First-principles data

GGA-PBEsol gives Co at the Σ7 symmetric tilt GB with (321) boundary plane and [-111] rotation axis in fcc Ir (one solute atom per 0.83 nm²) (remark: the same calculation in r2SCAN missed its lab check) a segregation energy at the preferred site with respect to the substitutional position in bulk Ir (negative = exothermic) of -0.03 eV.